| Formula | Functional | Remark | Result |
|---|---|---|---|
| lattice diffusion of O in fcc Ir | DFT (r2SCAN) | this method missed its lab check | hopping barrier of interstitial O 2.56 eV |
| in-plane O diffusion in the Σ5 (310)/[001] symmetric tilt GB of BCC Ta | RPBE | the same calculation in r2SCAN missed its lab check | E_m(O_i) along [001] 1.01 eV; E_m(O_i) along [1-30] 1.01 eV |
| O diffusion along the Σ19 (331)[1-10] symmetric tilt grain boundary in fcc Cu | RPBE | the same calculation in r2SCAN missed its lab check | E_m(O_i) along [1-10] 0.14 eV; E_m(O_i) along [11-6] 1.01 eV |